Simulation summary

Ca-In-Sn compound CaIn7Sn (space group Fmm2) / DFT (r2SCAN) / mean absorption cross section per unit volume of a small sphere in water at wavelengths from 700 to 1350 nm 1.5 μm² per μm³ / mean absorption cross section per unit volume of a small sphere in water at wavelengths from 400 to 700 nm 7.4 μm² per μm³
gold tin antimonide AuSnSb (space group P6_3/mmc) / DFT (r2SCAN) / mean absorption cross section per unit volume of a small sphere in water at wavelengths from 700 to 1350 nm 1.8 μm² per μm³ / mean absorption cross section per unit volume of a small sphere in water at wavelengths from 400 to 700 nm 7.5 μm² per μm³
hexagonal zirconium ruthenium phosphide / DFT (r2SCAN) / mean absorption cross section per unit volume of a small sphere in water at wavelengths from 700 to 1350 nm 4.3 μm² per μm³ / mean absorption cross section per unit volume of a small sphere in water at wavelengths from 400 to 700 nm 10.1 μm² per μm³
Pt-Ga-Al compound PtGaAl (space group P4/nmm) / DFT (r2SCAN) / mean absorption cross section per unit volume of a small sphere in water at wavelengths from 700 to 1350 nm 1.6 μm² per μm³ / mean absorption cross section per unit volume of a small sphere in water at wavelengths from 400 to 700 nm 35.4 μm² per μm³